DFT results

## BaCa$_2$F$_6$ (P$\bar{3}$m1), (10$\bar{1}$0) surface, 3.5 Å film
HSE06@PBE results
calculated band gap: 7.91 eV

## GaAl$_2$As$_3$ (Imm2), neutral As vacancy defect (next to 2 Al and 2 Ga), 30-atom cell, from the pure elements
DFT (PBEsol) results
formation energy: 3.67 eV